Calculated properties

compound	space group	system	functional	mean in-plane tensile surface stress [N/m]
SbSe2(010) surface	C2/m, No. 12	SbSe2 termination above SbSe2	r²SCAN+rVV10	0.0
Ag4Ca3Ge4(114) surface	Immm, No. 71	Ag termination above Ge	r2SCAN meta-GGA	0.4
Ag3RbTe2(001) surface	C2/m, No. 12	Rb termination above Te	r²SCAN+rVV10	0.0
η-Sn4Au(110) surface	Ccce, No. 68	Sn termination above Sn	r2SCAN meta-GGA	1.1
CrCa3N3(001) surface	Cmcm, No. 63	CrCa3N3 termination above CrCa3N3	r2SCAN meta-GGA	1.3
PbSb2Te4(10-14) surface	R-3m, No. 166	Te termination above Sb	r²SCAN+rVV10	0.3
TiPr3Sb5(10-11) surface	P6_3/mcm, No. 193	half a layer of TiSb2 termination above Pr	r²SCAN+rVV10	1.7
Ca5P8(010) surface	C2/m, No. 12	Ca termination above Ca and 2 P	r2SCAN meta-GGA	0.3